First-principles data

layer of adsorbed SiH on Si-terminated HfSi(210) (lattice parameters b < c < a), slab area 1.07 × 10⁻¹⁴ cm² per cell
functional: r2SCAN+rVV10//rev-vdW-DF2
remark: not checked against measurements
average formation energy per adsorbate at a coverage of 0.9 nm⁻², relative to gas-phase SiH₄ and H₂: -0.10 eV
average formation energy per adsorbate at a coverage of 3.7 nm⁻², relative to gas-phase SiH₄ and H₂: -0.44 eV
average formation energy per adsorbate at a coverage of 7.5 nm⁻², relative to gas-phase SiH₄ and H₂: -0.42 eV
average formation energy per adsorbate at a coverage of 9.4 nm⁻², relative to gas-phase SiH₄ and H₂: -0.39 eV
average formation energy per adsorbate at a coverage of 11.2 nm⁻², relative to gas-phase SiH₄ and H₂: -0.34 eV
average formation energy per adsorbate at a coverage of 13.1 nm⁻², relative to gas-phase SiH₄ and H₂: -0.28 eV

substrate-free film comprising 5 (111) cation planes of the cubic HfO₂ crystal (P-43m), at -3% biaxial strain, bare, held to its symmetry
functional: r2SCAN+rVV10
remark: not checked against measurements
bulk in-plane stress parallel to the 6.95 Å cell axis at the film's strain (negative if compressive): -7.73 GPa
tension-positive in-plane stress of the strain-matched bulk at right angles to the 6.95 Å cell edge: -7.75 GPa
absolute value of the bulk shear stress τxy at the film's strain (x along the 6.95 Å lattice vector, z along the film normal): 0.02 GPa